{"formula": "neutral In atom interacting with a neutral Pb atom in vacuum", "case": "lowest state found, E_int/Vnn, with Vnn the nuclear repulsion energy", "xc": "scalar-relativistic r2SCAN", "remark": "not checked against measurements; lacks spin-orbit coupling, which matters here", "screening function at an interatomic distance of 2 Å": 0.000128, "screening function at an interatomic distance of 2.2 Å": 2.09e-05, "screening function at an interatomic distance of 2.4 Å": -4.63e-05, "screening function at an interatomic distance of 2.6 Å": -8.26e-05}
{"formula": "neutral Ti atom interacting with a neutral Cd atom in vacuum", "case": "lowest state found, E_int/Vnn, with Vnn the nuclear repulsion energy", "xc": "scalar-relativistic r2SCAN", "remark": "not checked against measurements", "screening function at an interatomic distance of 0.3 Å": 0.139, "screening function at an interatomic distance of 0.35 Å": 0.109, "screening function at an interatomic distance of 0.4 Å": 0.0874, "screening function at an interatomic distance of 0.45 Å": 0.0710, "screening function at an interatomic distance of 0.5 Å": 0.0586, "screening function at an interatomic distance of 0.6 Å": 0.0400}